First-principles data

A randomly substituted solid solution of Sn0.062Mg0.938O in Fm-3m was studied in r2SCAN, where its mixing enthalpy ΔH_mix equals 71.0 meV atom⁻¹, its interaction parameter of mixing Ω_mix equals 2.459 eV per shared site, its ρ equals 3.90 g/cm^3 and its excess volume over the linear Vegard interpolation between end members equals 1.7 %.